According to DFT (r2SCAN), ZrTiSi (P-62m, #189) has a phonon-limited resistivity at 300 K of 35.9 μΩ cm.
According to DFT (r2SCAN), TaWCo6 (P4/mmm, #123) has a phonon-limited resistivity at 300 K of 13.9 μΩ cm.
At the DFT (r2SCAN) level, HfNiSi4 (R-3m, #166) (at the lattice parameters of TiNiSi4) shows a phonon-limited resistivity at 300 K of 26.9 μΩ cm.
According to DFT (r2SCAN), Ru2PtNi (Cmmm, #65) (+2.4% biaxial strain parallel to (100), zero out-of-plane strain) has a phonon-limited resistivity at 300 K of 20.8 μΩ cm.
According to DFT (r2SCAN), Ru2RhPt (P2/m, #10) has a phonon-limited resistivity at 300 K of 10.8 μΩ cm.
At the DFT-PBEsol level, Ba3La (P-6m2, #187) shows a phonon-limited resistivity at 300 K of 87.9 μΩ cm.
According to DFT (r2SCAN), YCo2BGe (I4mm, #107) has a phonon-limited resistivity at 300 K of 19.2 μΩ cm.
According to DFT (r2SCAN), CoP (Pnma) has a phonon-limited resistivity at 300 K of 30.4 μΩ cm.
According to DFT-PBEsol, Ta2NbTiN4 (Pmm2) has a phonon-limited resistivity at 300 K of 25.2 μΩ cm.
At the DFT-PBEsol level, Ru2Ni (C2/c) shows a phonon-limited resistivity at 300 K of 26.0 μΩ cm.
At the DFT (r2SCAN) level, Zr2PdN (R-3m) (on the lattice of Ti2PdN) shows a phonon-limited resistivity at 300 K of 26.2 μΩ cm.
According to DFT-PBEsol, fluorite-type CoSi2 (Fm-3m) has a phonon-limited resistivity at 300 K of 9.1 μΩ cm. As measured, it has a resistivity of 15 μΩ cm (single crystal, 298 K, high residual resistivity from defects).
According to DFT-PBEsol, PtCuAl (Imm2, #44) has a phonon-limited resistivity at 300 K of 6.9 μΩ cm.
According to DFT-PBEsol, MoWB (Cmcm, #63) (at the lattice parameters of NbWB) has a phonon-limited resistivity at 300 K of 19.4 μΩ cm.
According to DFT (r2SCAN), Ta4SiC2Sb (P-6m2, #187) has a phonon-limited resistivity at 300 K of 37.6 μΩ cm.
At the DFT (r2SCAN) level, CaZrIr2Al (I-4m2, #119) shows a phonon-limited resistivity at 300 K of 33.8 μΩ cm.